Simulation summary

Compound & Symmetry & Method & Formation energy per atom [eV atom⁻¹] \\
\hline
B2Li2Zn & P-6m2 & PBE & -0.13 \\
ClLaO2Pb & P4/nmm & r2SCANh & -2.60 \\